NbRh [P21/m]; HSE03; calculated energy gap 0.0 eV [experimental value: NbRh (L1_0, P4/mmm): band gap 0 eV (a metal, no gap)]
(100) SrSiAs2O8 surface [C2/m, monoclinic], t_film = 3.9 Å; hybrid DFT (HSE06); calculated energy gap 1.1 eV
(010) ZnGePAs surface [Cc, monoclinic], t_film = 11.8 Å; DFT (r2SCAN); calculated energy gap 0.8 eV
(10-10) Sn2AuCo3 surface [P-3m1, trigonal], t_film = 7.5 Å; DFT (r2SCAN); calculated energy gap 0.0 eV
Sb6S2Se2Te5 [C2/m], sheet, 2 layers; HISS; calculated energy gap 1.0 eV
(11-20) ordered In0.8Ga0.2As surface [R3m, rhombohedral], t_film = 4.2 Å; hybrid DFT (HSE06); calculated energy gap 2.2 eV [experimental value: In0.8Ga0.2As (alloy, F-43m): band gap 0.51 eV (film, 300 K, direct; epitaxial single crystal on (100) GaAs, n = 1e17-1e18 cm-3, electroreflectance)]
(11-20) ScCsGeBr6 surface [P312, trigonal], t_film = 3.5 Å; hybrid DFT (HSE06); calculated energy gap 3.7 eV
Fe2Ge [I4/mmm]; HISS; calculated energy gap 0.0 eV
BiRhSe [P213, cubic]; DFT (r2SCAN); calculated energy gap 0.4 eV
CdHg3SSe3 [Amm2]; LAK; calculated energy gap 0.0 eV
In3Pt4Sc [C2/m, monoclinic]; hybrid DFT (HSE06); calculated energy gap 0.0 eV
(010) cesium trifluorostannate surface [Pnma, orthorhombic], t_film = 4.5 Å; HISS+SOC; calculated energy gap 5.6 eV
V4SiSb2 [I4/mcm], (101) surface, 10.5 Å film; GAM; calculated energy gap 0.0 eV
(001) AuSrP surface [P213, cubic], t_film = 6.5 Å; hybrid DFT (HSE06); calculated energy gap 0.4 eV
(110) Al5Co4Fe surface [P4/mmm, tetragonal], t_film = 4.0 Å; hybrid DFT (HSE06); calculated energy gap 0.0 eV
(100) Zn5Ag2Ni surface [I4/mmm, tetragonal], t_film = 6.0 Å; DFT (r2SCAN); calculated energy gap 0.0 eV